First-principles data

r2SCAN+rVV10 predicts that K2P3 (space group Fmmm) has an electron density of states mass of 0.78 m_e, an effective density of conduction states at 300 K of 1.7e+19 per cm³, a distance to the next conduction band of 0.30 eV, a hole mass of 0.77 m_e, a hole density of states mass of 0.85 m_e and an effective density of valence states at 300 K of 2e+19 per cm³.
r2SCAN+rVV10 gives C14H12MnN6O6 (space group P21/c) an electron density of states mass of 6.5 m_e, an effective density of conduction states at 300 K of 4.1e+20 per cm³, a distance to the next conduction band of its spin of 0.00 eV, a distance to the conduction bottom of the other spin of 0.02 eV, a hole density of states mass of 14 m_e and an effective density of valence states at 300 K of 1.3e+21 per cm³.
r2SCAN+rVV10 gives Rb<sub>2</sub>CeP<sub>2</sub>S<sub>7</sub> (space group C2, No. 5) an electron density of states mass of 6.6 m_e, an effective density of conduction states at 300 K of 4.2e+20 per cm³, a distance to the next conduction band of its spin of 0.00 eV, a distance to the conduction bottom of the other spin of 0.49 eV, a hole density of states mass of 14 m_e and an effective density of valence states at 300 K of 1.3e+21 per cm³.
r2SCAN predicts that CaP<sub>2</sub> (calcium phosphide) (space group P2<sub>1</sub>/c, No. 14) has an electron density of states mass of 1.5 m_e, an effective density of conduction states at 300 K of 4.6e+19 per cm³, a distance to the next conduction band of 0.00 eV, a hole mass of 0.74 m_e, a hole density of states mass of 0.96 m_e and an effective density of valence states at 300 K of 2.3e+19 per cm³.
r2SCAN predicts that Ca<sub>2</sub>HoTaO<sub>6</sub> (calcium holmium tantalum oxide) (space group P2<sub>1</sub>/c, No. 14) has an electron density of states mass of 1.0 m_e, an effective density of conduction states at 300 K of 2.6e+19 per cm³, a distance to the next conduction band of 0.08 eV, a hole mass of 4.2 m_e, a hole density of states mass of 9.5 m_e and an effective density of valence states at 300 K of 7.3e+20 per cm³.
r2SCAN predicts that Cs<sub>2</sub>Pt(CN)<sub>4</sub> (space group Imma, No. 74) has an electron density of states mass of 1.1 m_e, an effective density of conduction states at 300 K of 2.7e+19 per cm³, a distance to the next conduction band of 2.03 eV, a hole mass of 1.7 m_e, a hole density of states mass of 7.1 m_e and an effective density of valence states at 300 K of 4.7e+20 per cm³.
r2SCAN gives GdScO<sub>3</sub> (gadolinium scandium oxide) (space group P6<sub>3</sub>/mmc, No. 194) an electron density of states mass of 4.2 m_e, an effective density of conduction states at 300 K of 2.1e+20 per cm³, a distance to the next conduction band of its spin of 0.00 eV, a hole mass of 2.1 m_e, a hole density of states mass of 3.4 m_e and an effective density of valence states at 300 K of 1.6e+20 per cm³.
r2SCAN+U gives LaCeO<sub>2</sub>Cl<sub>2</sub> (space group P4mm, No. 99) an electron density of states mass of 1.2 m_e, an effective density of conduction states at 300 K of 3.2e+19 per cm³, a distance to the next conduction band of its spin of 0.34 eV, a distance to the conduction bottom of the other spin of 0.37 eV, a hole mass of 30 m_e and a hole density of states mass of 11 m_e.
r2SCAN+rVV10 gives C13H11ClN2O2 (space group P-1) an electron density of states mass of 10 m_e, an effective density of conduction states at 300 K of 7.9e+20 per cm³, a distance to the next conduction band of 0.02 eV, a hole mass of 2.3 m_e, a hole density of states mass of 3.7 m_e and an effective density of valence states at 300 K of 1.8e+20 per cm³.
r2SCAN+U+rVV10 predicts that RbKV<sub>2</sub>Cl<sub>8</sub> (rubidium potassium vanadium chloride) (space group R-3, No. 148) has an electron density of states mass of 14 m_e, an effective density of conduction states at 300 K of 1.3e+21 per cm³, a distance to the next conduction band of its spin of 0.00 eV, a distance to the conduction bottom of the other spin of 0.88 eV, a hole mass of 14 m_e and a hole density of states mass of 11 m_e.
r2SCAN+rVV10 gives Cs2MgBr3Cl (space group Immm) an electron density of states mass of 0.38 m_e, an effective density of conduction states at 300 K of 6e+18 per cm³, a distance to the next conduction band of 0.94 eV, a hole mass of 7.7 m_e, a hole density of states mass of 14 m_e and an effective density of valence states at 300 K of 1.3e+21 per cm³.
r2SCAN+U predicts that MgCrV(PO<sub>4</sub>)<sub>2</sub>(OH)<sub>2</sub> (space group P-1, No. 2) has an electron density of states mass of 8.7 m_e, an effective density of conduction states at 300 K of 6.5e+20 per cm³, a distance to the next conduction band of its spin of 1.01 eV, a hole mass of 8.8 m_e, a hole density of states mass of 7.1 m_e and an effective density of valence states at 300 K of 4.8e+20 per cm³.
r2SCAN predicts that RhSbSe<sub>3</sub> (space group Pnma, No. 62) has an electron density of states mass of 1.4 m_e, an effective density of conduction states at 300 K of 4.3e+19 per cm³, a distance to the next conduction band of 0.00 eV, a hole mass of 0.65 m_e, a hole density of states mass of 0.81 m_e and an effective density of valence states at 300 K of 1.8e+19 per cm³.
r2SCAN gives SrLa<sub>2</sub>PtO<sub>5</sub> (strontium lanthanum platinum oxide) (space group P4/mbm, No. 127) an electron density of states mass of 1.4 m_e, an effective density of conduction states at 300 K of 4.2e+19 per cm³, a distance to the next conduction band of 0.00 eV, a hole mass of 2.4 m_e, a hole density of states mass of 2.6 m_e and an effective density of valence states at 300 K of 1.1e+20 per cm³.
r2SCAN+rVV10 predicts that NiGeSe<sub>3</sub> (space group C2/m, No. 12) has an electron density of states mass of 1.1 m_e, an effective density of conduction states at 300 K of 2.9e+19 per cm³, a distance to the next conduction band of 0.13 eV, a hole mass of 1.5 m_e, a hole density of states mass of 1.9 m_e and an effective density of valence states at 300 K of 6.7e+19 per cm³.
r2SCAN gives Sr2HTeF (space group I-4m2) an electron density of states mass of 0.66 m_e, an effective density of conduction states at 300 K of 1.3e+19 per cm³, a distance to the next conduction band of 1.24 eV, a hole mass of 0.67 m_e, a hole density of states mass of 5.4 m_e and an effective density of valence states at 300 K of 3.1e+20 per cm³.
r2SCAN predicts that Cd<sub>2</sub>RhF<sub>8</sub> (cadmium rhodium fluoride) (space group C2/m, No. 12) has an electron density of states mass of 7.3 m_e, an effective density of conduction states at 300 K of 5e+20 per cm³, a distance to the next conduction band of its spin of 2.03 eV, a distance to the conduction bottom of the other spin of 1.74 eV, a hole mass of 30 m_e and a hole density of states mass of 16 m_e.
r2SCAN predicts that K2SnF6 (space group P42/mnm) has an electron density of states mass of 0.73 m_e, an effective density of conduction states at 300 K of 1.6e+19 per cm³, a distance to the next conduction band of 0.74 eV, a hole mass of 27 m_e, a hole density of states mass of 15 m_e and an effective density of valence states at 300 K of 1.5e+21 per cm³.
r2SCAN+U predicts that BaMoOF4 (space group Pbcm) has an electron density of states mass of 4.8 m_e, an effective density of conduction states at 300 K of 2.6e+20 per cm³, a distance to the next conduction band of its spin of 0.00 eV, a distance to the conduction bottom of the other spin of 1.28 eV, a hole mass of 11 m_e and a hole density of states mass of 6.8 m_e.
r2SCAN gives K3AcU2O9 (space group P-3m1) an electron density of states mass of 24 m_e, an effective density of conduction states at 300 K of 2.9e+21 per cm³, a distance to the next conduction band of 0.00 eV, a hole mass of 1.0 m_e, a hole density of states mass of 2.5 m_e and an effective density of valence states at 300 K of 1e+20 per cm³.
r2SCAN+U gives BaYb<sub>2</sub>CoO<sub>5</sub> (barium ytterbium cobalt oxide) (space group Pnma, No. 62) an electron density of states mass of 12 m_e, an effective density of conduction states at 300 K of 1e+21 per cm³, a distance to the next conduction band of its spin of 0.00 eV, a distance to the conduction bottom of the other spin of 0.29 eV, a hole mass of 1.8 m_e and a hole density of states mass of 3.4 m_e.
r2SCAN+rVV10 gives LiZnPSe<sub>4</sub> (space group I-4, No. 82) an electron density of states mass of 0.99 m_e, an effective density of conduction states at 300 K of 2.5e+19 per cm³, a distance to the next conduction band of 1.47 eV, a hole mass of 0.89 m_e, a hole density of states mass of 1.3 m_e and an effective density of valence states at 300 K of 3.9e+19 per cm³.
r2SCAN+rVV10 gives AcTeF (space group P-6m2) an electron density of states mass of 0.31 m_e, an effective density of conduction states at 300 K of 4.3e+18 per cm³, a distance to the next conduction band of 2.82 eV, a hole mass of 1.0 m_e, a hole density of states mass of 1.6 m_e and an effective density of valence states at 300 K of 5.2e+19 per cm³.
r2SCAN predicts that CaGaF<sub>5</sub> (calcium gallium fluoride) (space group P2<sub>1</sub>2<sub>1</sub>2<sub>1</sub>, No. 19) has an electron density of states mass of 0.62 m_e, an effective density of conduction states at 300 K of 1.2e+19 per cm³, a distance to the next conduction band of 0.50 eV, a hole mass of 17 m_e, a hole density of states mass of 16 m_e and an effective density of valence states at 300 K of 1.6e+21 per cm³.